With MACE-MPA-0 (machine-learned potential), we obtain for K2PBr5 (#5) (remark: without LO-TO splitting) a highest phonon wavenumber at q = 0 (without LO–TO splitting) of 327 cm-1.
Calculations on Cd3HgTe4 (P3m1) with RS-DDH yield a calculated band gap E_g of 0.87 eV. Measurements on Cd0.75Hg0.25Te (alloy, F-43m) find an optical gap of 1.15 eV (film, electrodeposited as x = 0.72, annealed at 300 C with Hg loss, optical absorption).